When Mg3SeTe2 [P3m1] is calculated with DFT-PBEsol, the E_f is -0.94 eV per atom.
When orthorhombic Mo3O8W [#25] is calculated with DFT-PBEsol, the calculated Eg is 0.52 eV.
We ran HSEsol on tsumoite (bismuth monotelluride) ([0001]–[1-100] shear strain: +1.5%) (remark: doubtful: the step to a band edge, which was taken from another method's bands, may not hold here) and found that its calculated Eg is 0.00 eV.
We ran DFT-PBE on monoclinic GeO8Sn3 [#12] (under uniaxial strain of -4.5% in the [100] direction) and found that its unit-cell parameter a is 9.014 angstrom, its cell length b is 6.367 angstrom, its unit-cell edge length c is 4.882 angstrom, its density is 6.599 g/cc, its average nearest-neighbor distance is 1.984 angstrom and its minimum distance from Sn to its nearest neighbors is 2.042 angstrom.